Simulation summary

When the elementary step N2H4* → NH2NH* + H* on Rh(211) precovered with 1.7 cyclopentadienyl groups per nm² (1.78 nm² cell) is calculated with optB88-vdW//rev-vdW-DF2 (remark: the same calculation in rev-vdW-DF2 missed its lab check on clean surfaces' barriers; the search may have missed a lower arrangement of the layer), the ETS − EIS, with the adsorbed reactant as initial state is 0.68 eV and the reverse activation energy relative to the separately adsorbed products is 1.17 eV.